Computed values

MnZrF6 (R-3) | PBEsol+SOC | magnetic moment 0.62 μB per atom
FeCo2Ni2 (R3m), +0.75% biaxial strain in the (0001) plane | HSEsol (remark: doubtful: the cells may be in different spin or electronic states, so their differences needn't come from the stated change) | magnetic moment 1.71 μB per atom
Mn2Pd3Ni (C2/m), -2.4% uniaxial strain along [010], other dimensions held | optPBE-vdW | magnetic moment 1.52 μB per atom
CoOF (P4_12_12) | DFT-r2SCAN (remark: not the ground state) | magnetic moment 0.69 μB per atom
NaLi2CrO4 (I-42m), at 7.5 GPa | TASK | magnetic moment 0.12 μB per atom
MnVSe3 (P2_1/m), +1.5% biaxial strain in the (001) plane | rVV10 | magnetic moment 0.00 μB per atom
Cs3TbF6 (Fm-3m) | B1WC | magnetic moment 0.60 μB per atom
Cr4Al3 (I4/mmm) | DFT-PBEsol | magnetic moment 0.11 μB per atom
YCuCoGe2 (I-4m2) | DFT (LDA) | magnetic moment 0.06 μB per atom
Mn2CoPt (P4/mmm) | DFT-r2SCAN | magnetic moment 2.30 μB per atom
Ca2RhZnO6 (C2/m), at 10 GPa | LAK | magnetic moment 0.30 μB per atom
MnOs6Al5 (Cmmm), on the lattice of MnFe6Al5 | DFT-PBEsol (remark: doubtful) | magnetic moment 0.17 μB per atom